Simulation summary

[GGA-PBEsol] Ba2Ru7O18 (space group P-1), Ge substituting for O (site 3 of 9), 1 in 18: substitution energy E_sub = 2.44 eV
[DFT-LDA] kesterite Cu2ZnSnS4, Te_Zn, 1 in 4 (remark: doubtful: it includes the strain energy of another functional's geometry): substitution energy E_sub = 3.64 eV
[DFT-LDA] AlB2-type ScB2, Sn_Sc, 1 in 8 (remark: doubtful: it includes the strain energy of another functional's geometry): substitution energy E_sub = 4.46 eV
[HSE] Cu1 Ge1 Rh2 (space group Fm-3m, no. 225), Ru_Rh, 1 in 16 (remark: doubtful): substitution energy E_sub = 0.93 eV
[HSE] β-MgMoO4 (space group C2/m, no. 12), Pd_Mo (site 2 of 2), 1 in 4: substitution energy E_sub = 12.05 eV
[r2SCAN+SOC] Pd8In2Bi (space group Cmmm), Sn substituting for In, 1 in 6 (remark: doubtful: it includes the strain energy of another functional's geometry): substitution energy E_sub = -0.03 eV
[r2SCAN+rVV10+SOC] beta-GaS (space group P63/mmc, no. 194), Te_S, 1 in 16 (remark: doubtful: it includes the strain energy of another functional's geometry): substitution energy E_sub = 1.23 eV
[PET-OMat-S+D3(BJ) (machine-learned potential)] Al1 As2 In5 P4 (space group Pm, no. 6), Se_P (site 3 of 4), 1 in 16: substitution energy E_sub = -0.50 eV
[GGA-PBEsol] As3 Bi1 La6 Te2 (space group P-1, no. 2), Lu_La (next to 3 As, 2 Bi and 1 Te), 1 in 18: substitution energy E_sub = 0.63 eV
[AM05] Mg2 O4 Si1 (space group P-3m1, no. 164), Sb_Si, 1 in 6 (remark: doubtful: it includes the strain energy of another functional's geometry): substitution energy E_sub = 6.48 eV
[r2SCAN+D3(BJ)-ATM] Cl1 F2 Ge1 Rb1 (space group P21/m, no. 11), Te_Cl, 1 in 6: substitution energy E_sub = 3.13 eV
[GGA-PBEsol] tetrataenite (NiFe), Li_Fe, 1 in 16: substitution energy E_sub = 0.53 eV
[r²SCAN] Al1 Ga1 In4 Sb6 (space group Pmm2, no. 25), Cd_In (site 2 of 4), 1 in 8 (remark: doubtful): substitution energy E_sub = -0.01 eV
[r²SCAN] Ag3 O8 Pd1 Sc3 (space group C2/m, no. 12), Cd_Ag (site 2 of 2), 1 in 6 (remark: doubtful: the cells may differ in a second way, such as a distortion that only some of them made, so their differences needn't come from the stated change): substitution energy E_sub = -0.82 eV
[GGA-PBEsol] akimotoite (MgSiO3) (space group R-3, no. 148), Cu_Si, 1 in 8: substitution energy E_sub = 8.25 eV
[AM05] Rh2 Sn1 Y1 (space group I4/mmm, no. 139), Ga_Sn, 1 in 8 (remark: doubtful: it includes the strain energy of another functional's geometry): substitution energy E_sub = 0.09 eV
[mBEEF] Al1 Co1 Ir1 Ti1 (space group P4mm, no. 99), Cu_Ir, 1 in 8 (remark: doubtful: it includes the strain energy of another functional's geometry): substitution energy E_sub = 1.26 eV
[mBEEF] 1T-TiTe2 (space group P-3m1, no. 164), vanadium replacing Ti, 1 in 9 (remark: doubtful: it includes the strain energy of another functional's geometry): substitution energy E_sub = 0.92 eV
[GGA-PBEsol] Al3 Ru2 Zn1 (space group P4/mmm, no. 123), Li_Zn, 1 in 4: substitution energy E_sub = -0.07 eV
[r²SCAN] V2Mo2Ge3Si5 (space group Amm2), Ti substituting for V (next to 3 Ge and 7 Si), 1 in 6: substitution energy E_sub = -0.10 eV
[SOGGA11] Ti2ZnN (space group P63/mmc), Ta substituting for Ti, 1 in 16 (remark: doubtful: it includes the strain energy of another functional's geometry): substitution energy E_sub = 0.76 eV
[PET-OMAD-S (machine-learned potential)] Sr2Ni4Ga3Sn (space group C222), Tl substituting for Ga (4-fold site), 1 in 9: substitution energy E_sub = 0.80 eV
[r²SCAN] β-InSe, Sc_Se, 1 in 16 (remark: doubtful: it includes the strain energy of another functional's geometry): substitution energy E_sub = 2.24 eV
[HSE] In1 N2 Y3 (space group P63/mmc, no. 194), Ti_Y (3-fold site), 1 in 18: substitution energy E_sub = 0.59 eV